| Crystal | Space group | System | Method | Remark | Result |
|---|---|---|---|---|---|
| Al(CH<sub>3</sub>)<sub>2</sub>Cl(a) → Al(CH<sub>3</sub>)<sub>2</sub>(a) + Cl(a) on Al-terminated Al<sub>3</sub>Ta(110) predosed to a coverage of 8.6 C atoms/nm² | - | 1.4 nm² cell | rev-vdW-DF2 | this method missed its lab check on clean surfaces' barriers; the layer has a lower arrangement that the search missed; the surface itself rearranges; may include a further rebuilding of the surface; the clean surface was searched harder than the layer; the clean surface's value is doubtful; further bonds break past the saddle | energy of the transition state less that on the clean surface, both relative to the gas -1.54 eV |
| H transfer to the surface (SiH<sub>3</sub>CH<sub>3</sub>* → SiH<sub>2</sub>CH<sub>3</sub>* + H*) on the Si-terminated (112) slab of tetragonal MoSi<sub>2</sub> with a preadsorbed F layer of 16.9 atoms nm⁻² | - | 1.24 nm² cell | r2SCAN+rVV10//rev-vdW-DF2 | the same calculation in rev-vdW-DF2 missed its lab check on clean surfaces' barriers; the surface itself rearranges; the layer has a lower arrangement that the search missed; the layer rearranges into a higher form than its reference, and a lower one may exist; may include a further rebuilding of the surface; only an estimate, as no saddle converged | activation barrier from the adsorbed reactant 1.47 eV |
| Ga<sub>7</sub>AlAs<sub>8</sub> | F-43m | Mo<sub>Ga</sub> center, an ordered alloy, on the 4a site with 4 As neighbours at a mean 2.46 Å, with the pure elements as reservoirs | r2SCAN with HSE06 band edges | not checked against measurements | formation energy with Fermi level in mid gap 2.58 eV; most stable charge with Fermi level in mid gap 1 e |
| amorphous In-Ga-Zn oxide (In:Ga:Zn = 2:3:1) | - | In atom (bonded to 5 O and 1 H; to 6 O without the defect; 2.06 Å from the defect) at interstitial H (charge -1; as H on metal; nearest metals In at 1.8 Å, In at 2.1 Å, Ga at 2.7 Å, Ga at 2.8 Å and In at 3.2 Å) | r2SCAN | not checked against measurements; a learned potential made the glass; the structure isn't a minimum in HSE06; usually not the lowest form at this charge; includes a lasting rearrangement of the glass; without the cell's charged background, about 0.2 eV higher per unit of positive charge; with the core hole its sign may differ | initial-state In 1s binding-energy shift (relative to its element's mean in the defect-free film) 0.12 eV; initial-state In 1s binding-energy shift (relative to the same atom without the defect) -0.11 eV |
| shorted MIM structure with rhodium-terminated RhAl(001) plates and a (001)-oriented P4mm KNbO<sub>3</sub> insulator | - | 16 cation planes thick, ending in NbO2 below and KO above, CsCl-type RhAl strained to fit the film, abrupt single-domain model, polarized toward the top interface | r2SCAN+rVV10 | not checked against measurements; the electrode is strained by up to 5.6%; carriers spilled into the film in r2SCAN+rVV10, so barriers and fields reflect a pinned band edge, not the interface | out-of-plane zero-field polarization of the structure in the film's middle 35.9 μC/cm² |
| cubic yttria | Ia-3 | (Al<sub>Y</sub> + O<sub>i</sub>) complex, charge +1, spin 1/2, on the Y site with 6 O at a mean 2.28 Å, about C1 symmetry, nucleus: Y with 6 O at 2.22 to 2.36 Å, 2.32 Å from the atom with the most spin | PBEsol on HSE06 geometries | this charge is never the stable one | net spin on the atom (in its Voronoi cell) -0.006 electrons |
| amorphous phase of In-Ga-Zn-O with 10:1:1 cation stoichiometry | - | O atom (bonded to 3 In; to 4 In without the defect; 3.84 Å from the defect) at an O vacancy (charge +2; the missing O was bonded to 2 In and 1 Ga; nearest metals Ga at 1.3 Å, In at 2.4 Å, In at 2.5 Å, Zn at 2.9 Å and In at 3.3 Å) | r2SCAN | such values missed their lab check; a learned potential made the glass; includes a lasting rearrangement of the glass | quadrupole coupling C_Q of ¹⁷O 3.24 MHz; field-gradient asymmetry η 0.68 |
| HfF<sub>4</sub>(100) + 1 HfF<sub>4</sub> unit | - | reaction Hf* + 4 F* + 4 SiBr4(g) → HfBr4(g) + 4 SiFBr3(g) at the added Hf atom (originally bonded to 6 F), 1.52 nm² cell | rev-vdW-DF2//r2SCAN+rVV10 | r2SCAN+rVV10 missed its lab check on which materials etch | overall reaction energy per atom removed 0.34 eV |
| β-silicon nitride | - | (P<sub>Si</sub> + P<sub>Si</sub>) complex, net spin 0 μB at charge +2 and 1 μB at charge +1 | HSE06 | one charge is never the lowest (negative U); the pair isn't bound at some charges; such barriers missed their lab check, and real ones can be far lower | classical capture barrier from the configuration-coordinate curves (hole capture at charge +1) 0.35 eV; Marcus capture barrier (hole capture at charge +1) 0.59 eV |
| single Ti adatom on the adsorbate-free W-terminated WC(0001) face | - | - | transition-state theory on rev-vdW-DF2 with r2SCAN+rVV10's prefactor | the same calculation in r2SCAN+rVV10 missed its lab check on barriers; only a scale, as the barrier is under 3 kT | rate per path of hopping in the easiest direction (250 °C) 1.5e+11 s⁻¹; rate per path of hopping in the easiest direction (400 °C) 2.8e+11 s⁻¹ |
| Cu(111) (clean surface) | - | C atom (bonded to 3 H and Al) of intact adsorbed AlMeCl2, coverage 1.14 per nm² | PBEsol ΔSCF on r2SCAN+rVV10 geometries | its lab check passed, but had no case like this | core-level C 1s binding energy (from the Fermi level, calibrated to one measured line) 283.10 eV |
| Zr-site co-substituted BaZrO<sub>3</sub> perovskite (1 Al + 1 Nb, 8-f.u. cell) | - | lowest arrangement found, stress-free, space group Pm-3m, pseudocubic axes a ≤ b ≤ c | PBEsol on r2SCAN+rVV10 geometries | not checked against measurements | mean Born effective charge of O along a -2.92 e; mean Born effective charge of O along b -2.92 e; mean Born effective charge of O along c -2.92 e |
| CH2 adsorbed on Rh(111) precovered with 1.9 (MeCp) per nm² | - | 1.57 nm² cell | rev-vdW-DF2 | - | shortest bond from adsorbate C to surface Rh 2.02 Å; shortest bond from adsorbate H to surface Rh 1.80 Å; longest C-H bond length within the adsorbate 1.21 Å |
| a-GaZnO (Ga:Zn = 5:1) | - | O atom (bonded to 3 Ga; 3.35 Å from the defect) at interstitial H (charge +1; as a hydroxyl; nearest metals Ga at 2.4 Å, Ga at 2.4 Å, Ga at 2.4 Å, Ga at 2.5 Å and Ga at 2.9 Å) | r2SCAN | not checked against measurements; a learned potential made the glass; without the cell's charged background, about 0.2 eV higher per unit of positive charge; with the core hole its sign may differ | initial-state O 1s binding-energy shift (relative to its element's mean in the defect-free film) -0.56 eV; initial-state O 1s binding-energy shift (relative to the same atom without the defect) 0.02 eV |
| Pt(111) (clean surface) | - | Si atom (in C5H16NSi2; bonded to N and 2 C, and to Pt of the surface) of reacted SiMe3(NHSiMe3) (split into C5H16NSi2 (on Pt) and CH3 (on Pt)), coverage 0.94 per nm² | RPBE ΔSCF on r2SCAN+rVV10 geometries | its lab check passed, but had no case like this; other products may be lower | core-level Si 2p3/2 binding energy (from the Fermi level, calibrated to one measured line) 100.07 eV |
| surface decomposition of Ru(C<sub>6</sub>H<sub>6</sub>)(1,3-cyclohexadiene)* to Ru(cyclo[CCHCHCHCHCH])(1,3-cyclohexadiene)* + H* on Ru(0001) bearing 7.5 CO per nm² | - | 1.59 nm² cell, chd: 1,3-cyclohexadiene | harmonic transition-state theory on optB88-vdW//rev-vdW-DF2 | the same calculation in rev-vdW-DF2 missed its lab check on clean surfaces' barriers | log10 of the forward rate constant in s⁻¹ (200 °C) 4.6; log10 of the forward rate constant in s⁻¹ (300 °C) 6.2; log10 of the forward rate constant in s⁻¹ (400 °C) 7.3 |
| the aqueous cleavage of the Ge-Ge bond of Ge(OGeH3)(GeH3)2-GeH3 (a cluster model of germanium under its native oxide) by F⁻ | - | 3 further explicit waters, etchant at 1 mol/L, direct path with no adduct | ωB97M-V/SMD//B3LYP-D4 | this method missed its lab check; ωB97M-V's barriers for Ge and SiGe are far above those from measured etch rates | gas-phase electronic part of the Gibbs energy barrier at 25 °C -20.0 kJ/mol; continuum solvation part of the Gibbs energy barrier at 25 °C 92.0 kJ/mol; zero-point part of the Gibbs energy barrier at 25 °C -3.4 kJ/mol; thermal enthalpy part of the Gibbs energy barrier at 25 °C -4.5 kJ/mol; entropic (-TΔS) part of the Gibbs energy barrier at 25 °C 69.7 kJ/mol |
| NH-terminated TiN(111) with NH at every N site of the next layer | - | reaction N-H* + GaMe3 → N-GaMe2* + CH4 (first ligand exchange), 0.93 nm² cell | r2SCAN+rVV10 | not checked against measurements | adsorption energy before reaction (negative if bound) -0.61 eV; reaction energy (from the separated reactants to the separated products) -1.17 eV; reaction energy (from the separated reactants to the adsorbed products, before desorption) -1.37 eV; desorption energy of the gaseous product 0.19 eV |
| H<sub>3</sub>O⁺-assisted hydrolysis of SiF<sub>3</sub>–OSi(OH)<sub>3</sub> (a cluster mimicking SiO<sub>2</sub>) at the Si–O bond in water | - | 2 further explicit waters, etchant at 1 mol/L, associative path | ωB97M-V/SMD//B3LYP-D4 | this method missed its lab check; probably too high, as the hydronium must stay beside the bond | gas-phase electronic part of the Gibbs energy barrier at 25 °C -9.9 kJ/mol; continuum solvation part of the Gibbs energy barrier at 25 °C 7.0 kJ/mol; zero-point part of the Gibbs energy barrier at 25 °C 12.9 kJ/mol; thermal enthalpy part of the Gibbs energy barrier at 25 °C -6.5 kJ/mol; entropic (-TΔS) part of the Gibbs energy barrier at 25 °C 66.9 kJ/mol |
| SiO<sub>2</sub>-on-Si<sub>3</sub>N<sub>4</sub> structure | - | Si atom (bonded to 2 O at 1.64 to 1.65 Å, 1 N at 1.70 Å and 1 Si at 2.38 Å; 1.5 Å from the defect's centre; 0.4 Å into the amorphous SiO2 from the interface) at an O vacancy (charge -1; spin moment 1 μB; 0.4 Å into the amorphous SiO2 from the interface) in a stack | PBEsol ΔSCF on HSE06 geometries | atoms' shifts narrowly missed their lab check; one small model of the interface; the carrier is trapped on other atoms nearby; the frozen core made Si's shifts 12% too large in test molecules | initial-state part of the Si 2p shift (relative to the same atom without the defect) -0.82 eV; final-state (screening) part of the Si 2p shift (relative to the same atom without the defect) -0.57 eV |
| a single In adatom on bare NiSi(010), in the setting Pnma, whose b is the shortest axis | - | - | transition-state theory on rev-vdW-DF2 with r2SCAN+rVV10's prefactor | the same calculation in r2SCAN+rVV10 missed its lab check on barriers; probably depends on the cell's size; the thin slab distorts; the surface is metastable, as it has a lower form | rate per path of hopping in the second easiest direction (25 °C) 910 s⁻¹; rate per path of hopping in the second easiest direction (100 °C) 83000 s⁻¹; rate per path of hopping in the second easiest direction (250 °C) 1.4e+07 s⁻¹; rate per path of hopping in the second easiest direction (400 °C) 2.5e+08 s⁻¹ |
| zinc-blende GaP | F-43m | Os on Ga's site, net spin 2 μB at charge -1 and 3 μB at charge -2 | DD-r2SCAN | the spin is unsure; such values missed their lab check | relaxation energy (charge -1, from the geometry of charge -2) 0.16 eV; Huang Rhys factor (charge -1, from the geometry of charge -2) 7.8; effective phonon energy (charge -1, along the -1/-2 configuration coordinate) 19 meV; relaxation energy (charge -2, from the geometry of charge -1) 0.15 eV; Huang Rhys factor (charge -2, from the geometry of charge -1) 7.5; effective phonon energy (charge -2, along the -1/-2 configuration coordinate) 18 meV |
| β-Ga<sub>2</sub>O<sub>3</sub>(010), bare and reconstructed | - | recoil ejection of Ga from the surface, kick 50° from the outward normal at a random open azimuth to the Ga atom, which has 4 Ga-O bonds to the surface and lies 0.29 Å below the highest atom, 1.37 nm² cell at 0 K, one trajectory after a recoil of 20.55 eV | r2SCAN molecular dynamics | - | gain in potential energy (at 11.1 fs) 3.10 eV; gain in potential energy (at 23.45 fs) 5.40 eV; gain in potential energy (at 35.25 fs) 6.92 eV; gain in potential energy (at 49.18 fs) 7.84 eV; gain in potential energy (at 65.44 fs) 8.44 eV; gain in potential energy (at 80.62 fs) 9.22 eV |
| H-decorated O vacancy near the interface of amorphous HfO<sub>2</sub> on amorphous Al<sub>2</sub>O<sub>3</sub> | - | 0.1 Å into the amorphous Al2O3 from interface 1 | HSE06 | one site in one model; shallow levels aren't counted; the passivant doesn't stay bonded at the defect; the defect moves or rebonds away from this site; its depth differs with its charge | stable charge with the Fermi level at the VBM of amorphous HfO2 4 e |